DFT results

We ran HSE06 hybrid DFT on the (Lu(Hf) + Sc(Hf)) complex in baddeleyite-type HfO2 (charge -1, spin 1/2, about C1 symmetry, nucleus: Sc with 7 O at 2.06 to 2.25 Å, part of the defect, 2.1 Å from the atom with the most spin) (remark: not checked against measurements; this charge is never the stable one; the sign means little, as η is near 1) and found that its quadrupole coupling eQVzz/h of ⁴⁵Sc is -5.30 MHz and its field-gradient asymmetry η is 0.98.
When the (F(C) + Sc(Si)) complex in 4H-SiC (4H polytype, charge -1, spin 1/2, on the hexagonal site of Si and the quasi-cubic site of C, about Cs symmetry, nucleus: Sc with 1 F at 2.02 Å and 3 C at 2.13 to 2.17 Å, part of the defect and with the most spin) is calculated with r2SCAN on HSE06 geometries (remark: not checked against measurements), the quadrupole coupling eQVzz/h of ⁴⁵Sc is 10.9 MHz.